First-principles data

Compound  Symmetry  Theory  Result
CoNi6Cu2  P-6m2  r²SCAN with spin–orbit coupling  MCA constant 0.71 MJ/m³; magnetocrystalline anisotropy energy 0.062 meV per magnetic atom; anisotropy field 2.7 T; dimensionless magnetic hardness (κ) 1.41; upper limit of the energy product 89 kJ/m³
LaFe2Al9  P6/mmm  r²SCAN with spin–orbit coupling  MCA constant 0.090 MJ/m³; magnetocrystalline anisotropy energy 0.059 meV per magnetic atom